crystal & system & functional & Wiberg bond index (WBI) for the Si-H bond to the departing group & charge of the central Si in Knizia's intrinsic atomic orbital scheme [e] & net atomic charge of the leaving H from IAO population analysis [e] & WBI(Si–F, forming) \\
\hline
first transition state in the aqueous cleavage of the Si-H bond of SiH3-H by HF2⁻ & 3 further explicit waters, etchant at 1 mol/L, associative path; at this point: Si-F forms and 2 H transfers & ωB97M-V/SMD//B3LYP-D4 & 0.94 & 0.63 & -0.18 & 0.14 \\